First-principles data

r²SCAN ΔSCF on r²SCAN+rVV10 geometries gives a V atom (in C3H7O2V; bonded to 2 O, and to 2 O of the surface) of the adsorbed product of the step O-H* + O-VO(OiPr)2* → (O)2VO(OiPr)* + iPrOH (earlier: VO(OiPr)3 binds at O-H and loses OiPr as iPrOH) on amorphous SiO2 with 4.1 OH per nm² (coverage 0.69 per nm²) (remark: not checked against measurements; one small patch, and a learned potential made the glass; the surface is metastable, as it has a lower form; the product may have lower forms; less sure for a transition metal in a compound) an initial-state part of the V 2p3/2 shift (relative to V bonded to 4 O in gaseous VO(OiPr)3) of 1.69 eV.